{"formula": "YScRuAg", "sg": "P4mm", "xc": "GGA-PBEsol", "remark": "doubtful", "average Fermi velocity [10⁵ m/s]": 4.383}
{"formula": "MnPdTe2", "sg": "R3m", "case": "sheet, 2-layer stack", "xc": "r2SCAN+rVV10", "mean nearest-neighbour distance [angstrom]": 2.675, "thickness between the outermost atoms [angstrom]": 10.91, "mean layer spacing [angstrom]": 6.959}
{"formula": "Pt4CuAg", "sg": "I-4m2", "xc": "GGA-PBEsol", "calculated density [g/cc]": 16.16, "mean nearest-neighbour distance [angstrom]": 2.729, "mean interatomic distance between silver and its 16 nearest neighbouring atoms [angstrom]": 3.066, "mean interatomic distance between copper and its 16 nearest neighbouring atoms [angstrom]": 3.065}
{"formula": "VRh3", "sg": "Pm-3m", "case": "rhodium-site molybdenum (Mo_Rh), 1 out of 24", "xc": "r²SCAN", "substitution energy E_sub [eV]": 0.7}
{"formula": "Hf2InN", "sg": "P63/mmc", "case": "neutral indium self-interstitial (In_i), 32-atom simulation cell, with respect to the elemental phases", "xc": "r2SCAN+SOC", "remark": "doubtful: it includes the strain energy of another functional's geometry", "energy of formation [eV]": 5.1}
{"formula": "Sc3Zr2Co2", "sg": "C2/m", "case": "(001) surface, 14.9 Å film", "xc": "GGA-PBEsol", "average DOS within approximately ±0.2 eV of the Fermi level [states/eV per atom]": 1.314}
{"formula": "LuScS2Br2", "case": "bromine-site selenium (Se_Br) (next to 2 Lu) in a sheet, 1 out of 12", "xc": "HSE", "remark": "doubtful", "ionization potential [eV]": 7.3}
{"formula": "rock salt InAs", "experiment": "InAs (F-43m): formation enthalpy -58.6 kJ/mol (298 K)", "xc": "GGA-PBEsol", "enthalpy of formation [eV/atom]": -0.1}
{"formula": "W3MoS8", "sg": "Pm", "case": "sheet, 2-layer stack", "xc": "rev-vdW-DF2", "harmonic average of the effective mass of holes over crystal directions [m_e]": 1.055}
{"formula": "MnPt4Co2Ni2", "sg": "Immm", "xc": "SevenNet-0 (machine-learned potential)", "G_Hill [GPa]": 50.41, "E_VRH [GPa]": 139.6, "max. Γ phonon freq. (computed cell) [cm⁻¹]": 231.5, "E_mix (ref. MnPt4Ni4 and MnPt4Co4, both I4/mmm) [meV atom⁻¹]": -9.339, "ν_H": 0.384, "speed of sound (longitudinal, polycrystalline) [km s⁻¹]": 4.261}
{"formula": "Ca2Ni (010) surface", "sg": "Pnma", "case": "thickness t = 5.9 Å", "xc": "HSE", "remark": "doubtful: it includes the strain energy of another functional's geometry", "surface energy [J/m2]": 0.6}
{"formula": "Zr2TiRh3 (001) surface", "sg": "Immm", "case": "thickness t = 21.9 Å", "xc": "LDA", "E_vac − E_F [eV]": 4.1}
{"formula": "Hf2TaSe6", "sg": "R-3", "case": "sheet, 2-layer stack", "xc": "HSE06+D3(BJ)", "E_vac − E_F [eV]": 4.9}
{"formula": "IrAg2CuAl4", "sg": "P3m1", "case": "neutral silver antisite on the aluminum site (Ag_Al) (next to 3 Ir), periodic cell with 32 atoms", "xc": "GGA-PBEsol", "average DOS within approximately ±0.4 eV of the Fermi level [states/eV per atom]": 0.264}
{"formula": "Ru3Co2Cu", "sg": "Amm2", "case": "(010) surface, 3.9 Å film", "xc": "PBEsol+DMFT", "largest long-lived d-shell local moment in the paramagnetic state [Bohr magnetons]": 0.994, "maximum instantaneous local moment of a d shell [Bohr magnetons]": 1.703, "mass enhancement factor": 1.944}
{"formula": "ZrTiMoPd (110) surface", "sg": "F-43m", "case": "thickness t = 4.5 Å", "xc": "HSE", "E_vac − E_F [eV]": 4.0}